First-principles data

Calculations on a Se_S center (site 1 of 3) in Ge2S3Sb4Te5 (Cm) (1 in 9) with hybrid DFT (HSE06) (remark: doubtful: it includes the strain energy of another functional's geometry) yield a substitution energy of -0.13 eV.
Calculations on Ni2SbSn(11-20) (P-6m2) (9.8 Å film) with DFT (LDA) yield a work function of 4.89 eV.
Calculations on Sn substituting for Cr in NbCrN (P4/nmm) (1 in 8) with r²SCAN+rVV10 yield a substitution energy of 2.33 eV.
Calculations on a N_O center (site 4 of 4) in FFeNaO4S (P-1) (1 in 16) with r²SCAN+rVV10 (remark: doubtful) yield a net spin moment of the cell of 0.492 μB and a largest spin moment on one atom of 3.765 μB.
With hybrid DFT (HSE06), we obtain for Cu3Ir(11-20) (R-3m) (5.2 Å film) a theoretical band gap of 0.00 eV.
With hybrid DFT (HSE06), we obtain for a slab model of the (10-10) surface of CuPbY (about 8 Å thick, with Au for the outermost Cu) a theoretical band gap of 0.00 eV.
Calculations on Zn substituting for Ni in LaNiO3 (Imma) (1 in 8) with BEEF-vdW yield a density of states within about 0.4 eV of the Fermi level of 0.241 states/eV per atom and a spin polarisation near the Fermi level of -13.23 %.
With DFT (LDA), we obtain for a N_B center in AlB2-type B2Sc (1 in 16) a density of states within about 0.4 eV of the Fermi level of 0.279 states/eV per atom.
With DFT (PBEsol), we obtain for N3Ta2V (R32) a theoretical band gap of 0.00 eV.
Calculations on a nanosheet of IrNiSe4 (C2/m) (1 layer) with rev-vdW-DF2 yield a density of states within about 0.2 eV of the Fermi level of 0.596 states/eV per atom.
With DFT (PBEsol), we obtain for Cu2HgS2Se2Si(110) (Fmm2) (11.1 Å film) an ionization potential of 5.52 eV.
Calculations on Ag6CsRbS2Te2 (Cm) with HISS+SOC yield an electron effective mass of 0.54 m_e.